Ce2US6 (Immm, #71) / r2SCAN / net magnetization: 0.00 Bohr magnetons per atom
FeCoP2 (Pmc21) / r2SCAN / mean Fe Bader volume: 9.2 Å^3 / mean Co Bader volume: 9.4 Å^3 / mean P Bader volume: 13.1 Å^3
Rb2CeSb2O6 (C2/m, #12) / r2SCAN+rVV10 / mean Rb Bader volume: 24.7 Å^3 / mean Ce Bader volume: 15.8 Å^3 / mean Sb Bader volume: 28.7 Å^3 / mean O Bader volume: 17.2 Å^3
Ca2VN3 (Cmce) / r2SCAN / dNN(V–N): 1.75 Å / dNN(Ca–N): 2.41 Å
ScMgGa (P63/mmc, #194) / r2SCAN / resistivity–mean free path product along the worst axis: 20.0 ×10⁻¹⁶ Ω m²
NiPdAl2 (P4/mmm, #123) / r2SCAN / real dielectric function ε1(633 nm): -1.6 / optical dielectric constant (imaginary part, 633 nm): 4.5
ZnBeSe2 (R3m, #160) / r2SCAN / electron effective mass m*: 0.35 m₀
CrPt2Cu (I4/mmm, #139) / r2SCAN / log-log slope of magnetic moment versus volume: 0.89 / bulk modulus (K): 205 GPa
LaPt3Cu2 (P6/mmm, #191) / r2SCAN / rigidity modulus: 71.0 GPa / E: 186 GPa / Poisson's ratio (μ): 0.31 / D_calc: 13.6 g/cm3 / bulk modulus (K): 167 GPa / universal anisotropy index A^U: 0.11
KEu2Br6 (P-31m, #162) / r2SCAN+rVV10 / calculated bandgap: 0.00 eV
TiV2Te6 (C2/m, #12) / r2SCAN+rVV10 / incompressibility: 35 GPa
TiNi (P31m, #157) / r2SCAN / calculated bandgap: 0.00 eV [measured: TiNi (austenite, Pm-3m): band gap = 0 eV (metallic, no gap)]
Li2CaCeTe4 (P2/m) / r2SCAN+rVV10 / electron effective mass along [010]: 15 m₀
MgHf3Pd12 (P4/mmm, #123) / r2SCAN (remark: metallic, and in good metals electrons carry most of the heat) / Pugh's ratio B/G: 2.17 / longitudinal acoustic velocity: 4.83 km/s / transverse acoustic velocity: 2.58 km/s / Debye velocity: 2.88 km/s / θD: 343 K / κL,min: 0.89 W m⁻¹ K⁻¹
LaNiRhIn2 (P4/nmm, #129) / r2SCAN (remark: metallic, and in good metals electrons carry most of the heat) / Pugh's ratio B/G: 4.68 / longitudinal acoustic velocity: 3.86 km/s / transverse acoustic velocity: 1.58 km/s / Debye velocity: 1.78 km/s / θD: 192 K / κL,min: 0.51 W m⁻¹ K⁻¹
FrAtCl4 (C2/c, #15) / r2SCAN+rVV10 / mean Fr Bader volume: 41.5 Å^3 / mean At Bader volume: 31.2 Å^3 / mean Cl Bader volume: 33.2 Å^3